Relaxed structures from a DFT study of these cases:
- an O vacancy with added 2 H near the interface of amorphous HfO2 on amorphous SiO2 (model 2)
- an O vacancy near the interface of amorphous HfO2 on amorphous SiO2 (model 2)

They can include metastable forms and reference structures, such as a clean host or a free molecule. Learned potentials proposed many of the starting structures, and made any amorphous part.

A periodic cell (H2Hf40O149Si35, charge +2), relaxed in r2SCAN:
226
Lattice="11 0 0 0 11 0 0 0 24.807" pbc="T T T"
O 3.117 1.671 0.012
Hf 7.699 1.762 0.278
O 4.934 9.406 0.429
O 2.399 9.883 0.432
O 7.245 8.074 0.459
Hf 1.393 0.73 0.645
O 0.729 7.625 0.732
O 8.703 3.331 1.021
Hf 6.658 4.532 1.04
O 5.328 6.173 1.128
Hf 8.651 9.286 1.227
O 4.564 3.839 1.429
Hf 10.521 4.184 1.442
Hf 4.514 1.862 1.61
O 0.278 2.207 1.626
Hf 3.375 5.538 1.605
O 8.235 0.21 1.688
Hf 5.395 8.05 1.794
O 6.53 2.212 2.011
O 3.364 7.747 1.951
O 1.55 4.486 2.141
Hf 1.545 8.694 2.131
O 0.644 10.658 2.22
O 9.882 8.529 2.49
O 2.731 1.264 2.596
O 7.397 5.246 2.662
O 6.785 9.229 2.846
O 5.088 0.308 2.896
O 10.256 5.492 2.963
Hf 7.053 0.383 3.309
Hf 0.653 1.376 3.509
O 3.239 5.656 3.661
O 1.147 7.285 3.656
O 5.407 7.167 3.897
Hf 1.243 5.161 3.991
Hf 10.075 7.288 3.983
O 2.279 9.645 4.13
Hf 3.598 0.201 4.282
O 10.977 3.184 4.357
Hf 7.161 5.522 4.538
O 7.521 1.78 4.695
O 10.171 0.749 4.758
O 8.22 7.29 4.816
O 7.856 10.149 4.901
O 5.48 4.41 4.997
Hf 6.444 8.6 4.963
O 1.947 1.287 5.065
O 4.41 1.895 5.09
O 10.67 8.866 5.259
O 4.932 9.977 5.251
O 8.093 4.075 5.429
Hf 4.237 5.995 5.381
O 10.93 5.956 5.472
Hf 9.418 2.584 5.627
O 2.381 4.486 5.631
Hf 6.147 2.676 5.938
Hf 1.619 8.892 5.853
O 6.225 6.652 6.135
Hf 9.438 10.351 6.084
Hf 2.85 2.699 6.242
O 3.022 7.457 6.197
O 2.791 10.317 6.867
O 6.018 0.896 7.027
O 6.35 8.918 7.014
O 8.888 1.057 7.103
O 10.021 3.765 7.225
O 4.486 3.122 7.286
Hf 0.049 5.545 7.341
O 8.9 8.9 7.523
O 0.288 10.089 7.464
Hf 4.882 10.215 7.477
O 4.369 5.685 7.654
Hf 7.445 7.33 7.721
O 0.959 7.504 7.736
O 1.715 2.097 7.823
O 7.143 3.233 7.758
O 9.357 6.393 8.032
O 1.835 5.011 8.208
Hf 2.973 6.873 8.314
Hf 1.795 0.089 8.543
Hf 7.276 1.211 8.646
Hf 10.464 8.564 8.697
Hf 5.328 4.152 8.802
O 7.002 5.512 8.794
O 3.945 8.627 8.787
Hf 8.719 4.279 8.894
O 3.641 0.541 9.048
O 6.071 10.563 9.093
Hf 1.531 3.476 9.441
O 10.707 4.544 9.538
O 7.118 8.038 9.504
O 8.915 2.365 9.646
O 5.885 2.337 9.708
O 3.494 3.434 10.005
O 1.686 9.545 10.038
O 0.719 1.47 10.057
O 10.262 10.002 10.195
O 8.004 0.091 10.32
O 2.885 6.745 10.382
O 10.72 7.357 10.381
O 5.16 5.33 10.48
Hf 9.694 0.913 10.815
H 1.367 1.359 10.815
Hf 4.449 1.367 10.782
O 8.646 5.325 10.762
Hf 3.511 8.687 10.839
Hf 6.54 9.573 10.788
Hf 6.826 6.442 10.936
O 4.597 10.347 11.208
O 1.45 4.432 11.285
O 5.324 7.948 11.299
Hf 10.599 5.41 11.42
Hf 3.464 5.007 11.618
Hf 0.285 8.846 11.649
O 2.621 1.548 11.82
O 7.959 8.089 11.799
O 5.94 1.286 12.134
O 0.331 0.573 12.556
O 8.677 1.407 12.595
O 2.135 9.041 12.621
O 4.735 3.923 12.749
O 0.332 7.03 12.739
O 6.542 5.856 12.795
O 7.288 10.2 12.823
Si 9.031 3.144 12.917
O 9.858 9.488 12.94
Si 7.144 0.851 13.046
O 7.438 3.456 13.078
Si 8.346 8.925 13.112
H 10.765 0.171 13.247
Si 1.788 1.271 13.161
O 2.757 6.016 13.211
Si 6.143 4.425 13.402
O 0.35 4.909 13.748
Si 1.312 6.253 13.836
O 1.377 2.541 14.025
O 2.477 0.182 14.1
Si 2.349 9.575 14.178
O 9.772 2.973 14.399
O 8.028 8.204 14.492
O 6.958 1.087 14.605
Si 0.263 3.544 14.645
O 3.695 8.903 14.693
O 6.059 4.456 15.017
O 1.077 9.302 15.153
O 1.355 6.807 15.353
O 8.314 5.771 15.589
O 5.904 9.923 15.677
Si 6.088 0.509 15.837
Si 8.504 7.381 15.81
O 4.613 1.19 15.929
O 10.036 7.785 16.005
Si 4.638 8.965 16.002
O 0.64 3.942 16.142
Si 0.606 8.051 16.113
Si 7.148 4.764 16.168
O 5.16 7.484 16.297
O 7.723 3.387 16.784
O 2.655 2.561 16.994
O 7.624 7.803 17.102
O 6.903 0.9 17.172
Si 4.089 1.909 17.303
O 3.801 9.525 17.257
O 6.421 5.499 17.408
Si 1.364 3.392 17.483
Si 6.203 7.081 17.476
O 0.93 8.278 17.675
Si 6.855 2.421 17.757
O 5.29 2.9 17.761
O 0.214 2.554 18.275
O 3.91 0.836 18.495
O 1.891 4.548 18.494
Si 3.611 10.273 18.686
O 5.604 7.493 18.879
Si 0.84 9.088 19.104
O 7.461 2.382 19.225
O 2.106 10.065 19.168
O 10.559 10.076 19.219
O 9.613 4.314 19.544
Si 10.604 3.019 19.713
O 4.591 9.694 19.82
Si 2.052 4.431 20.117
O 8.161 10.926 20.113
Si 5.231 8.28 20.224
Si 8.154 1.511 20.383
O 9.741 1.879 20.438
O 0.824 8.123 20.401
O 9.048 8.473 20.438
Si 9.472 10.015 20.419
O 3.509 3.872 20.527
O 7.845 6.217 20.491
O 0.886 3.413 20.63
Si 9.067 5.191 20.8
O 1.858 5.85 20.813
O 4.265 7.352 21.119
O 6.562 8.538 21.076
Si 7.912 7.676 21.216
O 10.29 6.093 21.286
Si 0.708 6.831 21.366
O 5.952 4.138 21.598
O 7.356 1.91 21.73
Si 4.374 3.971 21.885
O 10.047 10.386 21.885
O 8.556 4.215 21.992
Si 7.196 3.415 22.332
O 4.21 2.503 22.62
O 3.933 5.306 22.717
Si 4.309 6.907 22.677
O 8.248 7.557 22.804
O 0.914 7.115 22.939
O 3.865 10.758 23.191
O 5.788 7.007 23.297
Si 9.993 10.831 23.427
O 3.466 8.08 23.461
Si 4.226 1.273 23.648
O 0.392 0.534 23.827
O 8.81 0.885 23.766
O 6.885 3.268 23.926
Si 7.246 7.048 23.963
Si 3.668 9.486 24.248
Si 0.963 6.464 24.43
O 9.705 9.595 24.455
O 7.668 5.653 24.59
O 5.523 1.216 24.668
O 10.878 5.264 24.682
O 2.421 5.836 24.752

A periodic cell (H2Hf40O149Si35, charge +4), relaxed in HSE06:
226
Lattice="11 0 0 0 11 0 0 0 24.807" pbc="T T T"
Hf 7.651 1.758 0.198
O 4.885 9.575 0.18
O 7.323 8.295 0.322
O 2.336 9.925 0.287
Hf 1.352 0.764 0.57
O 0.761 7.6 0.733
Hf 8.904 9.439 0.851
O 8.717 3.29 0.984
Hf 6.708 4.56 1.185
O 5.374 6.215 1.3
Hf 10.525 4.182 1.393
Hf 4.489 1.889 1.53
O 4.577 3.871 1.5
Hf 5.381 8.217 1.455
O 0.274 2.207 1.612
Hf 3.402 5.57 1.65
O 8.176 0.139 1.669
O 6.53 2.203 1.873
O 3.436 7.857 1.943
O 1.534 4.502 2.115
Hf 1.583 8.712 2.089
O 0.586 10.621 2.122
O 9.5 8.491 2.435
O 2.689 1.225 2.534
O 5.049 0.396 2.859
O 7.356 5.165 2.898
O 10.209 5.485 2.933
O 6.346 9.162 2.918
Hf 7.018 0.3 3.254
Hf 0.658 1.356 3.461
O 0.972 7.33 3.537
O 3.106 5.736 3.679
Hf 1.119 5.151 3.943
Hf 9.945 7.319 3.928
O 2.23 9.649 4.135
Hf 3.562 0.201 4.237
O 10.967 3.158 4.282
O 7.479 1.638 4.619
O 5.484 6.865 4.628
O 10.185 0.703 4.708
Hf 7.067 5.432 4.785
O 7.859 10.052 4.823
Hf 6.358 8.653 4.907
O 1.957 1.313 5.036
O 4.409 1.821 5.118
O 5.39 4.312 5.104
O 8.088 7.23 5.167
O 10.615 8.82 5.264
O 4.882 9.999 5.292
O 8.029 3.843 5.406
O 10.87 5.989 5.435
Hf 3.987 5.801 5.467
Hf 9.442 2.503 5.561
O 2.281 4.415 5.634
Hf 6.166 2.539 5.916
Hf 1.583 8.891 5.882
Hf 9.423 10.33 6.065
O 2.898 7.388 6.214
Hf 2.91 2.658 6.269
O 6.115 8.526 6.928
O 2.75 10.267 6.911
O 8.902 1.054 7.026
O 5.968 0.782 7.05
O 10.123 3.751 7.172
O 6.821 5.565 7.171
O 4.566 3.133 7.307
Hf 0.042 5.596 7.299
O 0.281 10.062 7.473
Hf 4.814 10.091 7.479
O 4.283 5.683 7.621
Hf 7.58 7.316 7.642
O 8.85 9.045 7.603
O 7.221 3.031 7.726
O 1.818 2.083 7.847
O 0.975 7.501 7.786
O 9.516 6.58 8.115
O 1.695 4.984 8.339
Hf 2.908 6.833 8.399
Hf 1.747 0.087 8.626
Hf 5.63 4.328 8.565
Hf 7.161 1.098 8.685
Hf 10.457 8.544 8.709
Hf 8.832 3.833 8.795
O 3.876 8.568 8.848
O 6.277 10.255 8.937
O 3.656 0.41 9.05
Hf 1.43 3.312 9.465
O 7.036 7.642 9.487
O 5.822 2.252 9.634
O 8.858 2.084 9.668
O 7.458 4.889 9.696
O 10.536 4.446 9.804
O 0.515 1.457 9.861
O 1.571 9.508 10.072
O 3.288 3.318 10.2
O 10.061 9.955 10.197
O 5.091 5.281 10.311
O 2.757 6.708 10.468
O 10.657 7.443 10.508
O 7.716 0.119 10.742
Hf 6.452 9.259 10.677
Hf 4.373 1.36 10.796
Hf 9.896 0.771 10.87
Hf 3.431 8.683 10.9
Hf 6.773 6.255 11.105
O 4.687 10.264 11.114
O 5.199 7.787 11.292
O 1.365 4.307 11.476
Hf 10.682 5.701 11.469
Hf 3.538 4.925 11.59
O 7.783 7.999 11.812
Hf 0.268 9.011 11.819
O 2.679 1.365 11.869
O 8.789 5.453 11.98
Si 7.193 0.574 12.249
O 5.843 1.351 12.227
H 1.304 3.676 12.231
O 0.321 0.258 12.278
O 8.587 1.41 12.655
H 8.454 4.876 12.693
O 2.186 9.139 12.678
O 4.627 3.749 12.797
O 0.5 7.114 12.827
O 6.15 5.759 12.893
O 9.679 9.352 12.939
O 7.095 10.084 12.905
Si 1.571 1.087 12.968
Si 8.181 8.837 13.14
O 2.707 5.763 13.268
O 7.374 3.571 13.401
O 0.96 2.524 13.492
Si 5.899 4.342 13.599
O 0.151 4.915 13.713
Si 1.314 6.157 13.915
Si 8.223 2.35 14.008
O 2.147 0.265 14.218
Si 2.337 9.662 14.262
Si 0.112 3.47 14.524
O 7.914 8.101 14.51
O 9.617 2.866 14.596
O 3.788 9.182 14.703
O 7.285 1.302 14.777
O 5.803 4.447 15.2
O 1.13 9.144 15.198
O 1.363 6.646 15.442
O 8.144 5.741 15.604
O 6.062 10.109 15.657
Si 8.481 7.327 15.816
Si 6.268 0.675 15.908
O 4.789 1.349 15.944
O 0.758 3.792 15.928
O 10.04 7.645 15.905
Si 4.777 9.164 15.978
Si 0.6 7.923 16.142
O 5.286 7.667 16.232
Si 6.964 4.827 16.276
O 2.699 2.542 16.947
O 7.626 3.477 16.866
O 7.713 7.809 17.151
O 6.961 1 17.325
Si 4.141 1.964 17.324
O 3.973 9.646 17.274
Si 1.407 3.394 17.369
O 6.292 5.625 17.491
Si 6.225 7.225 17.482
O 0.857 8.182 17.705
Si 6.83 2.514 17.912
O 5.272 2.977 17.891
O 0.198 2.657 18.162
O 1.932 4.592 18.334
O 3.929 0.899 18.512
Si 3.635 10.339 18.695
O 5.64 7.738 18.846
O 2.101 10.075 19.021
Si 0.837 9.101 19.07
O 10.559 10.098 19.141
O 7.436 2.52 19.376
O 9.628 4.402 19.498
Si 10.641 3.123 19.622
O 4.521 9.786 19.922
Si 2.1 4.526 19.965
O 8.2 0.035 20.094
Si 5.258 8.402 20.243
Si 8.235 1.605 20.429
O 9.811 1.976 20.368
O 3.557 3.997 20.411
O 7.875 6.323 20.408
O 0.848 8.237 20.438
Si 9.507 10.111 20.364
O 0.948 3.506 20.496
O 9.076 8.584 20.503
O 1.875 5.952 20.638
Si 9.088 5.29 20.743
O 4.381 7.357 21.091
O 6.587 8.634 21.11
O 10.317 6.179 21.229
Si 7.925 7.746 21.193
Si 0.75 6.881 21.318
O 5.967 4.127 21.576
Si 4.372 4.04 21.798
O 10.136 10.576 21.782
O 7.562 1.973 21.862
O 8.553 4.361 21.963
Si 7.242 3.506 22.339
O 4.115 2.595 22.534
Si 4.332 6.949 22.648
O 3.948 5.361 22.657
O 8.235 7.498 22.772
O 0.999 7.054 22.903
O 3.73 10.888 23.037
O 3.445 8.154 23.331
Si 10.096 10.827 23.351
Si 4.143 1.371 23.55
O 5.742 7.048 23.453
O 0.272 0.843 23.781
O 6.939 3.364 23.934
O 8.673 0.369 23.971
Si 7.267 7.083 23.979
Si 3.572 9.595 24.052
O 10.241 9.476 24.256
Si 1.027 6.455 24.41
O 5.46 1.307 24.544
O 10.956 5.244 24.645
O 3.071 1.732 24.77
O 7.686 5.774 24.774
O 2.508 5.892 24.776

A periodic cell (H2Hf40O149Si35, charge +3, net moment 1 μB), relaxed in HSE06:
226
Lattice="11 0 0 0 11 0 0 0 24.807" pbc="T T T"
O 3.097 1.744 0.001
O 2.454 5.973 0.027
Hf 7.669 1.804 0.186
O 4.907 9.545 0.167
O 7.306 8.249 0.346
O 2.363 9.918 0.32
Hf 1.388 0.752 0.597
O 0.652 7.697 0.714
Hf 8.912 9.306 0.949
O 8.671 3.354 1.052
Hf 6.726 4.578 1.236
O 5.362 6.219 1.301
Hf 10.531 4.174 1.433
O 8.152 0.057 1.534
O 4.608 3.861 1.528
Hf 5.362 8.212 1.484
Hf 4.506 1.874 1.571
O 0.259 2.187 1.608
Hf 3.4 5.556 1.664
O 6.546 2.136 1.941
O 3.422 7.856 1.967
O 1.548 4.479 2.129
Hf 1.565 8.702 2.134
O 0.593 10.603 2.137
O 2.699 1.214 2.548
O 9.553 8.44 2.539
O 5.038 0.331 2.857
O 7.361 5.239 2.923
O 6.401 9.144 2.902
O 10.223 5.441 2.99
Hf 7.021 0.299 3.19
Hf 0.681 1.349 3.476
O 0.996 7.28 3.539
O 3.135 5.717 3.676
Hf 1.151 5.121 3.979
Hf 9.977 7.258 4.028
O 2.223 9.624 4.14
Hf 3.569 0.166 4.272
O 0.006 3.146 4.285
O 7.473 1.594 4.592
O 5.512 6.87 4.638
O 10.208 0.695 4.701
Hf 7.086 5.43 4.837
O 7.903 10.042 4.793
Hf 6.404 8.656 4.909
O 1.972 1.302 5.045
O 4.425 1.805 5.103
O 5.416 4.306 5.112
O 8.123 7.224 5.211
O 10.642 8.794 5.284
O 4.92 9.981 5.279
O 8.043 3.804 5.36
Hf 4.014 5.798 5.473
O 10.94 5.962 5.5
Hf 9.471 2.493 5.567
O 2.331 4.404 5.633
Hf 6.186 2.506 5.896
Hf 1.603 8.87 5.917
Hf 9.442 10.319 6.061
O 2.919 7.369 6.219
Hf 2.934 2.648 6.286
O 2.805 10.275 6.848
O 6.157 8.533 6.924
O 5.999 0.766 7.043
O 8.922 1.051 7.003
O 10.123 3.749 7.143
O 6.885 5.568 7.151
O 4.597 3.114 7.298
Hf 0.081 5.583 7.402
O 0.331 10.041 7.442
Hf 4.844 10.079 7.484
O 4.333 5.679 7.604
O 8.869 9.086 7.625
O 7.232 3.03 7.7
Hf 7.622 7.332 7.655
O 1.857 2.082 7.845
O 1.015 7.495 7.822
O 9.539 6.638 8.108
O 1.753 4.949 8.367
Hf 2.936 6.799 8.416
Hf 1.792 0.064 8.597
Hf 5.646 4.314 8.555
Hf 7.178 1.102 8.691
Hf 10.486 8.582 8.745
Hf 8.826 3.863 8.759
O 3.894 8.558 8.826
O 6.298 10.255 8.942
O 3.707 0.397 9.028
Hf 1.376 3.24 9.533
O 7.051 7.651 9.491
O 8.868 2.119 9.614
O 5.832 2.263 9.624
O 0.546 1.31 9.708
O 10.552 4.592 9.651
O 7.449 4.902 9.674
O 1.601 9.484 10.038
O 3.26 3.279 10.239
O 10.103 9.962 10.243
O 5.082 5.262 10.293
O 2.787 6.709 10.476
O 10.648 7.445 10.509
O 7.734 0.156 10.722
Hf 6.465 9.27 10.687
Hf 4.37 1.363 10.788
Hf 9.947 0.907 10.868
Hf 3.428 8.688 10.888
Hf 6.76 6.26 11.093
O 4.694 10.261 11.114
O 5.21 7.79 11.275
Hf 10.657 5.696 11.445
O 1.373 4.385 11.465
Hf 3.531 4.919 11.588
O 7.781 7.989 11.825
Hf 0.243 9.041 11.817
O 2.673 1.333 11.856
O 8.756 5.446 11.955
Si 7.206 0.589 12.225
O 5.845 1.353 12.213
H 1.255 3.728 12.184
O 0.339 0.222 12.3
H 8.436 4.831 12.643
O 8.576 1.423 12.666
O 2.189 9.112 12.662
O 4.618 3.727 12.793
O 0.492 7.085 12.809
O 6.114 5.755 12.872
O 7.107 10.091 12.875
Si 1.574 1.075 12.974
O 9.686 9.304 13.001
Si 8.175 8.832 13.148
O 2.717 5.753 13.282
O 7.364 3.584 13.427
O 1.019 2.498 13.574
Si 5.878 4.342 13.589
O 0.153 4.888 13.718
Si 1.305 6.138 13.898
Si 8.219 2.353 14.011
O 2.189 0.238 14.206
Si 2.34 9.636 14.239
Si 0.115 3.449 14.532
O 7.86 8.118 14.525
O 9.615 2.848 14.613
O 3.777 9.123 14.696
O 7.263 1.304 14.771
O 5.761 4.481 15.189
O 1.127 9.138 15.185
O 1.342 6.635 15.428
O 8.125 5.751 15.591
O 6.032 10.1 15.636
Si 8.461 7.336 15.808
Si 6.237 0.667 15.879
O 4.756 1.341 15.926
O 10.02 7.656 15.883
O 0.715 3.796 15.96
Si 4.765 9.136 15.967
Si 0.585 7.916 16.117
Si 6.942 4.834 16.248
O 5.29 7.649 16.242
O 7.592 3.461 16.798
O 2.668 2.535 16.962
O 7.713 7.803 17.164
O 6.924 0.985 17.303
Si 4.114 1.95 17.309
O 3.958 9.619 17.265
Si 1.375 3.388 17.384
O 6.301 5.611 17.496
Si 6.228 7.212 17.492
O 0.831 8.169 17.688
Si 6.806 2.51 17.859
O 5.247 2.966 17.871
O 0.176 2.644 18.192
O 1.903 4.581 18.359
O 3.914 0.878 18.495
Si 3.612 10.319 18.678
O 5.634 7.718 18.855
O 2.076 10.06 19.003
Si 0.809 9.087 19.05
O 10.53 10.085 19.122
O 7.455 2.542 19.299
O 9.618 4.427 19.488
Si 10.609 3.133 19.638
O 4.489 9.763 19.912
Si 2.064 4.524 19.989
O 8.19 0.05 20.083
Si 5.238 8.387 20.244
Si 8.185 1.626 20.398
O 9.759 2.011 20.402
O 3.518 3.992 20.444
O 7.863 6.349 20.401
O 0.82 8.228 20.424
Si 9.504 10.137 20.368
O 0.91 3.511 20.524
O 9.065 8.617 20.557
Si 9.061 5.301 20.736
O 1.844 5.951 20.662
O 4.364 7.336 21.09
O 6.561 8.64 21.116
O 10.287 6.181 21.248
Si 7.907 7.762 21.207
Si 0.718 6.889 21.33
O 5.921 4.209 21.602
O 7.404 1.999 21.763
Si 4.333 4.061 21.83
O 10.175 10.626 21.752
O 8.516 4.35 21.932
Si 7.191 3.517 22.318
O 4.122 2.611 22.568
O 3.875 5.373 22.689
Si 4.297 6.952 22.653
O 8.202 7.489 22.784
O 0.954 7.077 22.918
O 3.745 10.902 23.063
Si 10.135 -0.001 23.303
O 3.423 8.174 23.313
O 5.711 7.034 23.448
Si 4.159 1.383 23.582
O 0.467 0.803 23.718
O 8.86 0.886 23.766
O 6.928 3.366 23.917
Si 7.23 7.063 23.983
Si 3.58 9.598 24.064
O 10.042 9.669 24.247
Si 0.971 6.512 24.443
O 5.478 1.309 24.572
O 10.923 5.285 24.702
O 7.664 5.755 24.766

A periodic cell (H2Hf40O149Si35, charge +2), relaxed in HSE06:
226
Lattice="11 0 0 0 11 0 0 0 24.807" pbc="T T T"
Hf 7.765 1.766 0.294
O 4.937 9.461 0.449
O 2.395 9.928 0.388
O 7.365 8.241 0.456
Hf 1.444 0.837 0.68
O 0.833 7.545 0.806
O 8.909 3.225 0.93
Hf 8.883 9.499 0.887
Hf 6.64 4.552 1.052
O 5.369 6.21 1.227
O 4.512 3.894 1.443
Hf 4.584 1.921 1.534
Hf 10.575 4.247 1.462
O 0.373 2.279 1.701
Hf 3.386 5.587 1.675
O 8.196 0.213 1.809
O 6.571 2.466 1.773
Hf 5.402 8.118 1.813
O 3.404 7.822 1.988
Hf 1.595 8.776 2.09
O 1.555 4.578 2.195
O 0.615 10.708 2.18
O 9.735 8.643 2.409
O 2.81 1.234 2.494
O 7.44 5.102 2.698
O 10.289 5.626 2.95
O 5.229 0.577 2.98
O 6.468 9.268 3.093
Hf 7.133 0.228 3.486
Hf 0.544 1.382 3.561
O 3.163 5.775 3.721
O 1.113 7.471 3.75
Hf 9.983 7.433 3.929
Hf 1.191 5.285 4.029
O 5.396 7.059 4.01
O 2.317 9.724 4.016
Hf 3.626 0.297 4.217
O 10.842 3.181 4.357
Hf 7.087 5.545 4.528
O 7.457 1.771 4.746
O 8.134 7.304 4.698
O 10.071 0.747 4.82
O 1.931 1.335 4.988
O 5.406 4.401 5.004
Hf 6.319 8.576 5.099
O 7.79 10.07 5.073
O 4.353 1.913 5.168
O 10.62 8.958 5.304
O 4.791 9.998 5.334
O 7.941 4.069 5.5
Hf 4.193 5.956 5.455
O 10.849 6.047 5.479
Hf 9.299 2.6 5.641
O 2.299 4.498 5.621
Hf 1.621 8.817 5.627
Hf 6.079 2.703 5.998
O 6.231 6.644 6.243
O 2.913 7.392 6.212
Hf 2.789 2.726 6.266
Hf 9.393 10.384 6.267
O 2.524 10.212 6.906
O 5.908 0.905 7.103
O 8.77 1.139 7.181
O 9.878 3.799 7.243
O 6.151 8.93 7.153
O 4.426 3.194 7.293
Hf 10.948 5.565 7.346
O 8.781 8.823 7.544
Hf 4.662 10.242 7.559
O 4.271 5.715 7.713
O 10.951 10.177 7.72
O 1.675 2.103 7.796
O 0.818 7.477 7.803
O 7.056 3.282 7.851
Hf 7.292 7.403 7.882
O 9.22 6.362 8.127
O 1.677 4.964 8.213
Hf 2.813 6.85 8.352
Hf 1.553 0.099 8.61
Hf 7.108 1.239 8.721
Hf 8.58 4.368 8.836
Hf 10.336 8.491 8.791
O 3.813 8.588 8.807
Hf 5.166 4.185 8.897
O 3.477 0.502 8.987
O 6.907 5.58 9.003
O 5.826 10.682 9.252
Hf 1.333 3.372 9.468
O 10.549 4.547 9.554
O 5.712 2.383 9.74
O 7.044 8.144 9.655
O 0.297 1.499 9.762
O 3.339 3.498 9.958
O 1.549 9.512 10.04
O 8.036 0.073 10.117
O 8.546 2.681 10.126
O 2.755 6.7 10.417
O 10.059 9.746 10.373
O 10.639 7.271 10.474
O 5.014 5.342 10.593
Hf 4.306 1.247 10.707
Hf 9.824 0.679 10.843
Hf 3.357 8.656 10.844
Hf 6.421 9.72 10.934
O 8.499 5.006 11.085
Hf 6.614 6.539 11.074
O 1.301 4.409 11.285
O 4.371 10.3 11.286
Hf 10.599 5.482 11.431
O 5.219 8.007 11.359
O 2.574 1.564 11.694
Si 8.452 3.306 11.691
Hf 3.304 4.925 11.654
Hf 0.224 8.858 11.828
O 6.034 0.936 11.867
O 7.813 8.019 11.974
O 0.337 0.189 12.199
H 9.876 3.485 12.168
O 8.634 1.566 12.354
O 7.111 3.394 12.569
O 2.128 8.927 12.666
O 4.548 3.848 12.821
O 0.298 6.96 12.806
Si 7.22 0.906 12.923
Si 1.555 1.088 12.854
O 6.33 5.851 12.899
O 7.457 10.247 12.858
Si 8.301 8.857 13.246
O 9.844 9.224 13.165
Si 5.993 4.351 13.33
O 2.602 5.824 13.316
O 0.964 2.374 13.624
O 0.125 4.81 13.762
Si 1.164 6.112 13.928
O 2.326 0.187 13.952
Si 2.348 9.599 14.17
O 6.879 1.232 14.441
Si 0.218 3.391 14.616
O 7.892 8.221 14.644
O 3.768 9.068 14.659
O 9.77 2.79 14.925
O 6.272 4.192 14.911
O 1.164 9.23 15.215
O 1.189 6.7 15.426
O 8.341 5.809 15.619
O 5.999 10.014 15.639
Si 6.169 0.605 15.748
H 9.287 2.978 15.741
O 1.045 3.862 15.916
Si 8.486 7.416 15.913
O 4.688 1.223 15.968
Si 4.713 9.082 15.958
Si 7.185 4.763 16.106
O 9.995 7.894 16.11
Si 0.592 8.031 16.16
O 5.186 7.586 16.257
O 7.862 3.491 16.866
O 7.079 1.002 17.025
O 2.772 2.481 17.157
O 6.272 5.474 17.221
O 7.604 7.734 17.233
O 3.895 9.604 17.236
Si 4.226 1.887 17.381
Si 1.521 3.441 17.397
Si 6.137 7.051 17.448
O 0.979 8.234 17.716
Si 6.978 2.448 17.757
O 5.42 2.905 17.783
O 0.237 2.736 18.111
O 2.03 4.619 18.402
O 4.129 0.816 18.582
Si 3.708 10.274 18.692
O 5.523 7.347 18.879
Si 0.937 9.094 19.109
O 2.182 10.101 19.12
O 7.529 2.351 19.242
O 10.649 10.07 19.222
O 9.692 4.378 19.532
Si 10.705 3.1 19.601
O 4.629 9.608 19.819
Si 2.179 4.482 20.027
O 8.282 10.946 20.124
Si 5.27 8.2 20.212
O 9.888 1.912 20.297
Si 8.313 1.53 20.37
O 0.952 8.174 20.442
Si 9.595 10.053 20.441
O 1.015 3.441 20.492
O 3.628 3.936 20.478
O 7.96 6.261 20.493
O 9.172 8.524 20.565
Si 9.181 5.243 20.802
O 1.952 5.876 20.761
O 6.631 8.506 20.997
O 4.344 7.324 21.184
Si 7.993 7.704 21.238
O 10.405 6.136 21.283
Si 0.83 6.854 21.37
O 6.067 4.072 21.564
O 7.645 1.926 21.793
Si 4.48 3.967 21.847
O 10.19 10.544 21.867
O 8.668 4.282 21.996
Si 7.338 3.438 22.329
O 4.267 2.488 22.541
O 4.079 5.281 22.733
Si 4.387 6.9 22.738
O 8.279 7.593 22.834
O 1.041 7.089 22.95
O 3.891 10.762 23.162
O 5.843 7.052 23.399
Si 10.162 10.76 23.448
O 3.526 8.085 23.491
Si 4.264 1.281 23.595
O 0.315 0.789 23.898
O 7.02 3.293 23.912
Si 7.314 7.112 24.036
O 8.719 0.262 24.088
Si 3.69 9.515 24.238
O 10.274 9.4 24.335
Si 1.066 6.441 24.442
O 5.561 1.232 24.601
O 10.98 5.246 24.664
O 7.732 5.734 24.691
O 3.163 1.71 24.753
O 2.529 5.829 24.76
